Computed values

According to derived from a search for surface states (r2SCAN+rVV10), CuAu-ordered GaAlAs2 (P-4m2, no. 115) (remark: may differ on a face or cut of like energy) has a share of the crystal's semilocal gap that the face keeps of 81 %.